B$_{2}$FeNi [Pmc2$_{1}$], shear strain of +0.75% between the [001] and [010] directions by PBEsol (remark: doubtful) → density of electronic states g(E) within roughly 0.2 eV on either side of the Fermi level 0.228 states/eV per atom
indium [Im-3m] by r2SCAN → density of electronic states g(E) within roughly 0.2 eV on either side of the Fermi level 0.443 states/eV per atom, average Fermi velocity 15.98 10⁵ m/s, elastic stiffness constant C$_{11}$ 37.16 GPa, elastic stiffness constant C$_{12}$ 43.09 GPa, elastic stiffness constant C$_{44}$ 7.49 GPa
CuH$_{3}$Sr [Pm-3m] by PBEsol → density of electronic states g(E) within roughly 0.2 eV on either side of the Fermi level 0.050 states/eV per atom
TiIrO4 [I-4m2], -1% uniaxial strain along [110] by LDA → density of electronic states g(E) within roughly 0.2 eV on either side of the Fermi level 0.609 states/eV per atom